Formula, Symmetry, System, Theory, Remark, Result
Sc6Pb5, Ibam, "r2SCAN structure, axes c < a < b", r²SCAN + spin-orbit coupling, -, ballistic conductance per unit area across the (001) plane 0.107 ×10¹⁵ S/m²; ballistic conductance per unit area across the (100) plane 0.116 ×10¹⁵ S/m²; ballistic conductance per unit area across the (010) plane 0.110 ×10¹⁵ S/m²; ballistic conductance per unit area across the (110) plane 0.117 ×10¹⁵ S/m²; ballistic conductance per unit area across the (101) plane 0.117 ×10¹⁵ S/m²; ballistic conductance per unit area across the (011) plane 0.111 ×10¹⁵ S/m²
the aqueous equilibrium [SnCl5(H2O)]⁻ + Cl⁻ ⇌ [SnCl6]²⁻ + H2O, -, -, LC-ωPBE-D3(BJ)/SMD//B3LYP-D4 with no outer waters, the same calculation in ωB97M-V/SMD missed its lab check; the method's mean absolute error on like measurements is 8.8 log units, log stability constant (log₁₀ K) at 25 °C 5.3